Simulation summary

rev-vdW-DF2 run on step HI* → H* + I* on the Si-terminated TaSi2(10-12) surface with an I precoverage of 6.5 nm⁻², slab cell with a surface area of 1.53 nm² (remark: the barrier may be too high, as the path starts above the reactants' lowest state; the layer rearranges into a higher form than its reference, and a lower one may exist; the search may have missed a lower arrangement of the layer) finished: I-H distance in the transition state (breaking bond) = 2.15 Å, magnitude of the transition state's imaginary frequency (rigid slab) = 483 cm-1, net Bader charge on the adsorbate in the transition state = -0.66 e, zero-point correction to the forward barrier = -0.04 eV